DFT results

When a Zn atom (bonded to 4 O; to 5 O without the defect; 2.66 Å from the defect) at an O vacancy holding one H (charge -1; as H on metal; the missing O was bonded to 2 In and 2 Zn; nearest metals In at 1.3 Å, In at 1.7 Å, In at 2.8 Å, Zn at 3.8 Å and Ga at 3.8 Å) in amorphous oxide with a metal composition of In:Ga:Zn = 3:1:2 is calculated with HSE06 on r2SCAN geometries (remark: such values missed their lab check; a learned potential made the glass; metals trap two of the electrons, and in HSE06 such forms are almost never as stable as charge +1), the C_Q (e²qQ/h) of ⁶⁷Zn is -15.3 MHz.

When the reaction [C6H5N]H* + Hf(OtBu)4 → [C6H5N]Hf(OtBu)3* + tBuOH (Hf(OtBu)4 = tetrakis(tert-butoxo)hafnium) at a full inhibitor layer of aniline (bound by aniline + OH* → C6H6N* + H2O; 4.2 per nm²) on amorphous HfO2 with 6.7 OH per nm² (1.19 nm² cell) is calculated with rev-vdW-DF2//r2SCAN+rVV10 (remark: not checked against measurements; from a constrained structure, not a true saddle; one patch of a glass that a learned potential made; the products lie above the transition state), the saddle-point energy relative to the isolated reactants is 2.23 eV.

When the gas-phase dissociative ionization e⁻ + SbFBr2 → SbFBr⁺ + Br + 2 e⁻ is calculated with ωB97M-V//ωB97X-D3(BJ) (remark: not checked against measurements), the thermochemical threshold at 0 K is 11.13 eV.

When In on the Sn site (InSn) in cassiterite (tin(IV) oxide) (-1 charge state, 1 × 10²⁰ defects per cm³, excluding scattering by free carriers, isotropic average) is calculated with PBEsol (partly with r2SCAN force constants) + T-matrix and Boltzmann transport (remark: the same calculation in r2SCAN missed its lab check on dopants that give free carriers; the defect's scattering is probably a little low), the lattice thermal conductivity (LTC) at T = 200 K is 58.6 W/m·K, the lattice thermal conductivity (LTC) at T = 400 K is 25.8 W/m·K and the lattice thermal conductivity (LTC) at T = 600 K is 16.4 W/m·K.

We ran HISS on a vacancy of O in beta-Ga2O3 [C2/m] (on the O site with 3 Ga neighbours at a mean 1.91 Å, net spin 1 μB at charge +1 and 0 μB at charge 0, in a metastable form at charge 0) (remark: one charge is never the lowest (negative U); such values missed their lab check) and found that its reorganisation energy λ for q = +1, starting at the q = 0 equilibrium geometry is 1.53 eV, its S (q = +1, from the q = 0 geometry) is 54, its energy of the effective phonon mode at charge +1, 1D configuration coordinate for the +1/0 transition is 25 meV, its reorganisation energy λ for q = 0, starting at the q = +1 equilibrium geometry is 1.35 eV, its S (q = 0, from the q = +1 geometry) is 45 and its energy of the effective phonon mode at charge 0, 1D configuration coordinate for the +1/0 transition is 25 meV.

We ran ωB97M-V//ωB97X-D3(BJ) on the gas-phase ion-pair formation e⁻ + RhCp(CO)(PH3) → RhCp(CO)⁻ + PH3⁺ + e⁻ (remark: not checked against measurements) and found that its thermochemical threshold at 0 K is 10.30 eV.

When the aqueous half-reaction [Au(H2O)4]³⁺ + 2 e⁻ ⇌ [Au(H2O)2]⁺ + 2 H2O is calculated with r2SCAN-D4/SMD//B3LYP-D4 with 12 explicit outer waters (remark: the method's mean absolute error on like measurements is 0.30 V), the E° vs SHE is 1.20 V.

When the gas-phase dissociative ionization e⁻ + GeCl(NMe2)2 → GeCl(NMe2) + NMe2⁺ + 2 e⁻ is calculated with PBE0-D3(BJ)//ωB97X-D3(BJ) (remark: not checked against measurements; a ground state's spin is unsure; the ion is taken intact, though it has a lower isomer), the thermochemical threshold at 0 K is 9.61 eV.

When the etch step (*Si)3SiH + CF3(g) → (*Si)3Si• + CHF3(g) (CF3• taking H) on Si(111) surface with each topmost Si atom bonded to one H atom (1.15 nm² surface cell) is calculated with HSE06-D3(BJ)//r2SCAN+rVV10 (remark: this method missed its lab check on barriers; no saddle was found; semilocal DFT tends to lower or remove radicals' barriers; the barrier from the intact adsorbed state is unknown), the overall activation barrier including desorption (largest uphill energy difference from any state to a later one) is 0.15 eV.

When interstitial B (B_i) in cubic boron nitride (charge 0, spin 1/2, about C2v symmetry, nucleus: B with 4 N at 1.52 to 1.57 Å, 4.51 Å from the atom with the most spin, mean of 4 alike) is calculated with DFT-HSE06 (remark: in a test radical the isotropic part was over 25% off the all-electron value), the isotropic hyperfine parameter a for ¹¹B is 5.22 MHz and the axial part b of the boron-11 hyperfine tensor (where A∥ = a + 2b) is 0.69 MHz.

We ran DFT-r2SCAN on a free-standing (111) slab, 0.71 nm thick, of scandium trialuminide (Al3Sc) [Pm-3m] (3 atomic planes, ordered array of 3.5 N adatoms per nm² on the upper surface) and found that its separation of atomic planes 1 and 2 from the top after relaxation is 2.506 Å and its separation of atomic planes 2 and 3 from the top after relaxation is 2.420 Å.

When a free-standing wurtzite (P6_3mc) AlN(10-10) slab with 6 cation layers (2×1 in-plane cell, uptake of 3 H2O per face per 31 Å²) is calculated with r2SCAN+rVV10 (remark: the same calculation in HSE06 missed its lab check; some molecules are loosely bound and turn easily; sensitive to the arrangement of H; the k-mesh can miss a band edge), the mean bulk-based ionization potential (IP) of the top and bottom surfaces is 6.46 eV.

When Li-Hf co-doped wurtzite AlN with 8.33% Li and 16.7% Hf on the cation sites (σ = 0, monodomain, single SQS configuration, Al36Hf8Li4N48) is calculated with DFT-PBEsol (remark: not checked against measurements), the elastic stiffness C11 is 291 GPa, the elastic stiffness C12 is 126 GPa, the elastic stiffness C13 is 118 GPa, the elastic stiffness C33 is 210 GPa and the elastic stiffness C44 is 89 GPa.

We ran RPBE ΔSCF on r2SCAN+rVV10 geometries on a C atom (bonded to 3 C) of intact adsorbed benzaldehyde on (111)-oriented TiN with O on every N site of the next growth layer and H attached to one of every three such O atoms (surface concentration Γ = 1.08 nm⁻²) (remark: not checked against measurements; an idealized termination; a bond of the surface opens) and found that its core-level C 1s binding-energy shift (relative to C bonded to 3 C in gaseous benzaldehyde, after adding the adsorbate-free surface's work function) is -2.62 eV.

We ran ωB97M-V//ωB97X-D3(BJ) on the electron-induced dipolar dissociation of gaseous WO2H2 into O⁻ and W(O)H2⁺ (remark: not checked against measurements) and found that its thermochemical threshold at 0 K is 14.27 eV.

We ran rev-vdW-DF2//r2SCAN+rVV10 on the reaction SiMe(NMe2)3 → C7H20N3Si* + H* (by C-H scission; SiMe(NMe2)3 = tris(dimethylamino)(methyl)silane) on clean (110) facet of W (1.13 nm² supercell) (remark: not checked against measurements) and found that its reaction energy with the products still adsorbed and the surface annealed, referenced to the separated reactants is -2.35 eV.

We ran rev-vdW-DF2 on adsorbed F atom on NiSi(111) with mixed Ni–Si termination and found that its ΔE_ZPE,ads is 0.06 eV, its net QTAIM charge on the adsorbate is -0.86 e, its ΔΦ_ads at an area of 1.16 nm² per adsorbate is 0.18 eV and its maximum harmonic vibrational wavenumber of the adsorbate is 619 cm⁻¹.

We ran LC-ωPBE-D3(BJ)/SMD//B3LYP-D4 with no outer waters on the aqueous conversion of [Cd(OH)3(H2O)]⁻ (distorted tetrahedral, singlet) to [Cd(OH)3]⁻ (trigonal planar, singlet) (mass-balanced with liquid-phase water) (remark: not checked against measurements) and found that its standard Gibbs free energy change at 25 °C is -1.0 kJ mol⁻¹.

We ran rev-vdW-DF2 on r2SCAN+rVV10 geometries on the reaction Si-C + H2O → Si-OH + H-C of one molecule with one Si-C bond in hydrogenated amorphous silicon carbonitride (SiCN:H) with 21% H (modelled as Si46N32C26H28) (at one 1.92 Å bond picked for a low transition state, with the attacked Si bonded to 1 H, 1 N and 2 C, and the leaving C to 1 H and 3 Si at angles of 97°, 112° and 133° to the bond) (remark: barely checked against measurements; the glass is a bond-switching model; other bonds change too; this glass's gap and easiest reactions may be those of defects; probably about 0.2 eV too low, to judge by coupled cluster on molecules) and found that its TS energy (relative to the isolated molecule and bare glass) is 0.27 eV and its activation energy relative to the molecule's lowest-energy state next to the bond is 0.76 eV.

When an O atom (bonded to C; one of 2 alike) of gaseous carbon dioxide (CO2) (isolated molecule) is calculated with HSE06 ΔSCF on r2SCAN+rVV10 geometries, the oxygen 1s ionisation energy referred to the vacuum level and calibrated against one measured line is 541.42 eV and the O 1s BE shift from O with 2 bonded H neighbors in H2O vapor is 1.52 eV.

When gaseous [V(OH)4]2 is calculated with PBE0-D3(BJ) (remark: a ground state's spin is unsure), the shortest V-O distance, centre to ligand is 1.750 Å, the upper end of the range of central V to ligand O distances is 2.013 Å, the intrinsic atomic orbital partial charge on the central vanadium is 1.58 e, the q_Bader(V), central atom is 2.23 e and the distance between the two central atoms is 3.147 Å.

When an O atom (bonded to 2 In and 1 Zn at 1.87 to 2.15 Å) in a-InGaZnO4 (cooling rate 270 K/ps) (no defects, quench #5) is calculated with LAK on r2SCAN geometries (remark: such values missed their lab check; a learned potential made the glass), the nuclear quadrupole coupling constant C_Q of ¹⁷O is 2.41 MHz.

When Si_db + Cl (site back-bonded to three Si) near the interface of an Al2O3 film on a Si(001) substrate (d = 0.9 Å into Si, interface 1: upper Si(001)/Al2O3) is calculated with DFT-HSE06 (remark: one site in one model; shallow levels aren't counted; a lower structure may be missing; the passivant also bonds to other atoms), the equilibrium charge state for any Fermi level position in the Si gap is 0.00 e.

We ran rev-vdW-DF2 on the surface reaction Pt(CH3)2_ads → Pt(CH2)(CH3)_ads + H_ads on single-crystal Pt(111) (remark: a stray imaginary mode, so a lower structure may lie near) and found that its r(C···H) of the scissile bond in the transition structure is 1.46 Å, its transition-state imaginary-mode wavenumber with immobile slab atoms, sign dropped is 785 cm⁻¹, its net adsorbate charge at the transition state from Bader analysis is 0.22 e and its zero-point energy correction to the forward activation energy is -0.14 eV.